formula & space group & system & experimental value & method & result \\
\hline
CuLaPdSn2 & P4/nmm, #129 & (100) face, 4.5 Å thick film & - & r2SCAN+rVV10 & density of states within about 0.2 eV of the Fermi energy 0.695 states/eV per atom \\
geikielite (MgTiO3) & R-3 & Ru substituting for Mg, 1 in 8 & undoped MgTiO3 (geikielite, R-3): band gap 3.7 eV & LDA+U & calculated largest energy gap near the Fermi level 2.130 eV; calculated electronic gap between occupied and empty levels 1.055 eV \\